Calculated properties

At the DFT-HSE06 level, a defect pair of interstitial C and P substituting for Si (Cᵢ–P_Si) in 4H-SiC [#186] (4H polytype, charge +1, spin 1, on the hexagonal site of Si, about Cs symmetry, nucleus: Si with 4 C at 1.82 to 1.90 Å, 2.56 Å from the atom with the most spin) (remark: the isotropic part lacks core polarization) shows a smallest-magnitude principal value of the ²⁹Si hyperfine tensor of -23.3 MHz, an intermediate-magnitude principal value of the ²⁹Si hyperfine tensor of -23.5 MHz and a largest-magnitude principal component of A(²⁹Si) of -31.6 MHz. At the DFT-HSE06 level, Ag at a substitutional site (Ag_Si) in Si (charge -2, spin 1/2, about C1 symmetry, nucleus: Si with 3 Si at 2.31 to 2.36 Å and 1 Ag at 2.40 Å, 3.79 Å from the atom with the most spin) (remark: the isotropic part lacks core polarization) shows a smallest-magnitude principal value of the ²⁹Si hyperfine tensor of -82.6 MHz, an intermediate-magnitude principal value of the ²⁹Si hyperfine tensor of -84.0 MHz and a largest-magnitude principal component of A(²⁹Si) of -132 MHz.